Simulation summary

compound & symmetry & system & functional & remark & result \\
\hline
YGe2 & Cmcm, No. 63 & (111)-oriented surface, terminated by a half layer of Ge, with Ge beneath & r2SCAN meta-GGA & - & work function 3.8 eV \\
GeSi3 & P-4m2, No. 115 & In_Ge & r2SCAN with HSE06 band edges & - & transition level above valence band (0/-1) 0.04 eV; transition level below conduction band (0/-1) 0.89 eV \\
ErMoO4Cl & C2/m & Cl on O's site, site 8j at 0.2 0.31 0.15 & HSE06 hybrid DFT & 4f levels left out & transition level above valence band (+1/0) 2.23 eV; transition level below conduction band (+1/0) 1.53 eV \\
Sr3In2P4 & Pnnm, No. 58 & Sn_In, defect formation energy minimized over growth conditions & r2SCAN+rVV10 with HSE06 band edges & further charges may be stable & formation energy with Fermi level in mid gap 0.26 eV \\
monoclinic HfO2 & P21/c & La on Hf's site next to interstitial Li & HSE06 hybrid DFT & - & net spin moment (charge +2) 2 μB; net spin moment (charge +1) 1 μB; net spin moment (charge 0) 0 μB \\
Ca2NiO4 & I4/mmm, No. 139 & (101)-oriented surface, terminated by a half layer of NiO, with O beneath & r2SCAN meta-GGA & - & surface energy 1.1 J/m² \\
UTe4Br5 & P-1, No. 2 & (011)-oriented surface, Te-terminated, with Te, Te (out of Te2Br), Te, Te, TeBr (out of Te2Br), TeBr, Te and 2 Br beneath & r2SCAN+rVV10 & - & tensile surface stress averaged over directions 0.1 N/m \\
CrFe3Al2 & Cmmm, No. 65 & (001)-oriented surface, terminated by 3 Al, with 3 Fe beneath and, on the other side, terminated by 3 Fe, with Cr2Al beneath & r2SCAN meta-GGA & - & mean surface energy 2.11 J/m²; mean tensile surface stress averaged over directions 2.2 N/m \\
CuScOSe & P4/nmm, No. 129 & (001)-oriented surface, terminated by a half layer of Cu, with Se beneath & r2SCAN meta-GGA & - & outer atoms move out from slab middle (Cu) -1.15 Å \\
Sr2Sc2(B2O5)(BO3)2 & P-1, No. 2 & Sr_Sc, defect formation energy minimized over growth conditions & r2SCAN with HSE06 band edges & further charges may be stable & formation energy with Fermi level in mid gap 0.33 eV \\
Ir2S3 & Pbcn, No. 60 & Cl_S, Wyckoff position 8d at (0.15, 0.11, 0.39) & r2SCAN with HSE06 band edges & further charges may be stable & transition level above valence band (+1/0) 1.62 eV; transition level below conduction band (+1/0) 0.16 eV \\
monoclinic ZrO2 & P21/c, No. 14 & (Ga_Zr–Sc_Zr) defect complex & PBE0 & the host may rearrange around Ga_Zr–Sc_Zr(0) & binding energy (positive if they attract) (Ga_Zr(0) + Sc_Zr(0) → Ga_Zr–Sc_Zr(0)) 1.59 eV \\